Simulation summary

Ti2ZnSn [I4/mmm]; MACE-MPA-0 (machine-learned potential); bulk elastic modulus: 114 GPa